With evGW0@r2SCAN, we obtain for ZrMoWO8 [Cm] a theoretical band gap of 4.95 eV.